Calculated properties

free film of non-polar orthorhombic (Pbcn) HfO2, with water at a chemical potential of -1.0 eV from a free molecule's energy at 0 K, from bulk and surface energies alone
functional: r²SCAN on r²SCAN+rVV10 geometries
remark: the same calculation in r2SCAN+rVV10 missed its lab check; rough under about 2 nm
thickness below which it is more stable than the monoclinic (P21/c) phase (at that phase's density): 0.68 nm